Q: What does rev-vdW-DF2 give for the reaction CHCHCCHCHCHCO* → CHCHCHCCHCH* + CO* on Rh(100)?
A: The r‡(C–C), breaking bond is 1.75 Å, the rigid-slab imaginary frequency at the first-order saddle point, given as a positive number is 383 cm^-1, the net charge on the adsorbate at the saddle point (Bader partitioning) is -0.76 e and the E_ZPE(TS) − E_ZPE(IS) is -0.05 eV.

Task: estimate the rev-vdW-DF2 result for the reaction C2* → 2 C* on Al/Cu-terminated θ-CuAl2(101) (remark: the surface itself rearranges).
Answer: r‡(C–C), breaking bond 2.15 Å, rigid-slab imaginary frequency at the first-order saddle point, given as a positive number 118 cm^-1, net charge on the adsorbate at the saddle point (Bader partitioning) -4.21 e and E_ZPE(TS) − E_ZPE(IS) -0.05 eV

Q: What does rev-vdW-DF2 give for the reaction cyclo[CCCHCHCH]* → CCHCHCHC* on Al-terminated D023-ZrAl3(110)?
A: The r‡(C–C), breaking bond is 2.25 Å, the rigid-slab imaginary frequency at the first-order saddle point, given as a positive number is 281 cm^-1, the net charge on the adsorbate at the saddle point (Bader partitioning) is -2.69 e and the E_ZPE(TS) − E_ZPE(IS) is -0.05 eV.

Q: What does rev-vdW-DF2 give for isomerization of cyclic CCHCHCHCHCH(ads) to CHCHCHCHCHC(ads) over Al/Ru-terminated RuAl (110)?
A: The r‡(C–C), breaking bond is 2.13 Å, the rigid-slab imaginary frequency at the first-order saddle point, given as a positive number is 235 cm^-1, the net charge on the adsorbate at the saddle point (Bader partitioning) is -1.65 e and the E_ZPE(TS) − E_ZPE(IS) is -0.07 eV.

Q: What does rev-vdW-DF2 give for the reaction CC(O)O* → CO2* + C* on Ru(10-15) precovered with 14.8 O per nm² (1.35 nm² cell) (remark: the layer rearranges into a higher form than its reference, and a lower one may exist; the search may have missed a lower arrangement of the layer)?
A: The r‡(C–C), breaking bond is 2.09 Å, the rigid-slab imaginary frequency at the first-order saddle point, given as a positive number is 458 cm^-1, the net charge on the adsorbate at the saddle point (Bader partitioning) is -0.82 e and the E_ZPE(TS) − E_ZPE(IS) is -0.06 eV.

Q: What does rev-vdW-DF2 give for CH3C(CH)CH3* → CH3CCH3* + CH* on the Mo/Si-terminated tetragonal MoSi2(110) surface (remark: the barrier may be too low, as DFT didn't follow the whole path)?
A: The r‡(C–C), breaking bond is 2.15 Å, the rigid-slab imaginary frequency at the first-order saddle point, given as a positive number is 139 cm^-1, the net charge on the adsorbate at the saddle point (Bader partitioning) is -1.66 e and the E_ZPE(TS) − E_ZPE(IS) is -0.06 eV.